Simulation summary

r²SCAN gives Zr2TiRu5B2 (P4/mbm) a field gradient Vzz (Zr) of 6.25 ×10²¹ V/m², a field gradient's asymmetry (Zr) of 0.43, a quadrupole coupling size (Zr) of 26.6 MHz, a highest NQR line (Zr) of 7.72 MHz, a field gradient Vzz (Ti) of -0.75 ×10²¹ V/m² and a field gradient's asymmetry (Ti) of 0.00.

r²SCAN gives KAg3Cd(CN)6 (P312) a field gradient Vzz (K) of 0.50 ×10²¹ V/m², a field gradient's asymmetry (K) of 0.00, a quadrupole coupling size (K) of 0.729 MHz, a highest NQR line (K) of 0.364 MHz, a field gradient Vzz (Ag) of -33.3 ×10²¹ V/m² and a field gradient's asymmetry (Ag) of 0.03.

r²SCAN predicts that CaAl2Si2O8 (P-3c1) has a field gradient Vzz (Ca) of -0.47 ×10²¹ V/m², a field gradient's asymmetry (Ca) of 0.00, a quadrupole coupling size (Ca) of 0.466 MHz, a highest NQR line (Ca) of 0.100 MHz, a field gradient Vzz (Al) of -1.00 ×10²¹ V/m² and a field gradient's asymmetry (Al) of 0.00.

r2SCAN+rVV10 gives LiTl3Cl6 (P21/c) a field gradient Vzz (Li) of 0.016 ×10²¹ V/m², a field gradient's asymmetry (Li) of 0.60, a quadrupole coupling size (Li) of 0.016 MHz and a highest NQR line (Li) of 0.008 MHz.

r²SCAN predicts that Mn2CoGaN (C2/m) has a field gradient Vzz (N) of 1.14 ×10²¹ V/m², a field gradient's asymmetry (N) of 0.23, a quadrupole coupling size (N) of 0.564 MHz and a highest NQR line (N) of 0.455 MHz.

r2SCAN+rVV10 predicts that Cs4Rb3NaBr8 (R-3m) has a field gradient Vzz (Rb) of 1.89 ×10²¹ V/m², a field gradient's asymmetry (Rb) of 0.65, a quadrupole coupling size (Rb) of 6.10 MHz, a highest NQR line (Rb) of 3.25 MHz, a field gradient Vzz (Na) of 0.085 ×10²¹ V/m² and a field gradient's asymmetry (Na) of 0.00.

r2SCAN+rVV10 gives LiPbBiBr6 (P-31c) a field gradient Vzz (Li) of -0.007 ×10²¹ V/m², a field gradient's asymmetry (Li) of 0.00, a quadrupole coupling size (Li) of 0.0069 MHz, a highest NQR line (Li) of 0.0034 MHz, a field gradient Vzz (Pb) of 0.64 ×10²¹ V/m² and a field gradient's asymmetry (Pb) of 0.00.

r²SCAN predicts that CaBiAlO4 (Cmcm) has a field gradient Vzz (Ca) of -3.04 ×10²¹ V/m², a field gradient's asymmetry (Ca) of 0.22, a quadrupole coupling size (Ca) of 3.00 MHz, a highest NQR line (Ca) of 0.639 MHz, a field gradient Vzz (Bi) of 30.4 ×10²¹ V/m² and a field gradient's asymmetry (Bi) of 0.41.

r2SCAN+rVV10 gives KCdAsBr6 (P312) a field gradient Vzz (K) of -0.54 ×10²¹ V/m², a field gradient's asymmetry (K) of 0.00, a quadrupole coupling size (K) of 0.784 MHz, a highest NQR line (K) of 0.392 MHz, a field gradient Vzz (Cd) of 0.61 ×10²¹ V/m² and a field gradient's asymmetry (Cd) of 0.00.

r²SCAN gives Pa2GeAs3 (P-4m2) a field gradient Vzz (Ge) of -20.3 ×10²¹ V/m², a field gradient's asymmetry (Ge) of 0.00, a quadrupole coupling size (Ge) of 96.3 MHz and a highest NQR line (Ge) of 16.0 MHz.

r²SCAN gives Nb6MoIr (Amm2) a field gradient Vzz (Mo) of -5.05 ×10²¹ V/m², a field gradient's asymmetry (Mo) of 0.10, a quadrupole coupling size (Mo) of 2.69 MHz and a highest NQR line (Mo) of 0.804 MHz.

r²SCAN predicts that ZnGaAl2 (P4/mmm) has a field gradient Vzz (Zn) of -1.21 ×10²¹ V/m², a field gradient's asymmetry (Zn) of 0.00, a quadrupole coupling size (Zn) of 3.57 MHz, a highest NQR line (Zn) of 1.07 MHz, a field gradient Vzz (Ga) of -2.38 ×10²¹ V/m² and a field gradient's asymmetry (Ga) of 0.00.

r²SCAN predicts that MgPtGa4 (Cmcm) has a field gradient Vzz (Mg) of 2.26 ×10²¹ V/m², a field gradient's asymmetry (Mg) of 0.49, a quadrupole coupling size (Mg) of 10.9 MHz and a highest NQR line (Mg) of 3.13 MHz.

r²SCAN gives HfRu5Ga4 (P4/mmm) a field gradient Vzz (Hf) of 4.99 ×10²¹ V/m², a field gradient's asymmetry (Hf) of 0.00, a quadrupole coupling size (Hf) of 407 MHz and a highest NQR line (Hf) of 87.2 MHz.

r2SCAN+rVV10 gives CsYbInSe3 (Cmcm) a field gradient Vzz (Cs) of 3.74 ×10²¹ V/m², a field gradient's asymmetry (Cs) of 0.22, a quadrupole coupling size (Cs) of 0.310 MHz, a highest NQR line (Cs) of 0.066 MHz, a field gradient Vzz (In) of -10.3 ×10²¹ V/m² and a field gradient's asymmetry (In) of 0.44.

r2SCAN+U+rVV10 predicts that CsCaMnCl5 (C2/c) has a field gradient Vzz (Cs) of 7.30 ×10²¹ V/m², a field gradient's asymmetry (Cs) of 0.05, a quadrupole coupling size (Cs) of 0.605 MHz, a highest NQR line (Cs) of 0.130 MHz, a field gradient Vzz (Ca) of -3.07 ×10²¹ V/m² and a field gradient's asymmetry (Ca) of 0.37.

r2SCAN+U gives AgBiCuO4 (Imma) a field gradient Vzz (Cu) of -11.4 ×10²¹ V/m², a field gradient's asymmetry (Cu) of 0.18, a quadrupole coupling size (Cu) of 60.5 MHz and a highest NQR line (Cu) of 30.4 MHz.

r²SCAN predicts that Ti4NiAg (P4/mmm) has a field gradient Vzz (Ni) of -1.82 ×10²¹ V/m², a field gradient's asymmetry (Ni) of 0.00, a quadrupole coupling size (Ni) of 7.11 MHz, a highest NQR line (Ni) of 3.56 MHz, a field gradient Vzz (Ag) of -4.96 ×10²¹ V/m² and a field gradient's asymmetry (Ag) of 0.00.

r²SCAN gives RbGaSiO4 (P31c) a field gradient Vzz (Rb) of -2.82 ×10²¹ V/m², a field gradient's asymmetry (Rb) of 0.00, a quadrupole coupling size (Rb) of 9.11 MHz, a highest NQR line (Rb) of 4.56 MHz, a field gradient Vzz (Ga) of 1.83 ×10²¹ V/m² and a field gradient's asymmetry (Ga) of 0.00.

r²SCAN predicts that V3B2 (P4/mbm) has a field gradient Vzz (B) of 0.25 ×10²¹ V/m², a field gradient's asymmetry (B) of 0.48, a quadrupole coupling size (B) of 0.242 MHz and a highest NQR line (B) of 0.126 MHz.

r²SCAN gives NaRaBO3 (C2/m) a field gradient Vzz (Ra) of 40.8 ×10²¹ V/m², a field gradient's asymmetry (Ra) of 0.08, a field gradient Vzz (B) of 2.64 ×10²¹ V/m², a field gradient's asymmetry (B) of 0.00, a quadrupole coupling size (B) of 2.59 MHz and a highest NQR line (B) of 1.29 MHz.

r2SCAN+rVV10 predicts that MoSe4Cl (P-1) has a field gradient Vzz (Mo) of 2.43 ×10²¹ V/m², a field gradient's asymmetry (Mo) of 0.78, a quadrupole coupling size (Mo) of 1.29 MHz, a highest NQR line (Mo) of 0.355 MHz, a field gradient Vzz (Cl) of 14.1 ×10²¹ V/m² and a field gradient's asymmetry (Cl) of 0.26.

r²SCAN gives SrYb2O4 (Pnma) a field gradient Vzz (Sr) of -2.35 ×10²¹ V/m², a field gradient's asymmetry (Sr) of 0.20, a quadrupole coupling size (Sr) of 17.3 MHz and a highest NQR line (Sr) of 2.88 MHz.

r²SCAN gives ScPd4Cu (C2/m) a field gradient Vzz (Sc) of -1.01 ×10²¹ V/m², a field gradient's asymmetry (Sc) of 0.85, a quadrupole coupling size (Sc) of 5.35 MHz, a highest NQR line (Sc) of 1.06 MHz, a field gradient Vzz (Cu) of 3.91 ×10²¹ V/m² and a field gradient's asymmetry (Cu) of 0.57.